Compound; Symmetry; System; Theory; Result
tetragonal Hf3Se2; I4/mmm, #139; -; DFT-r2SCAN; formation energy -1.07 eV/atom
orthorhombic UVC2; Pnma, #62; (112) surface plane; DFT-r2SCAN; work function 3.86 eV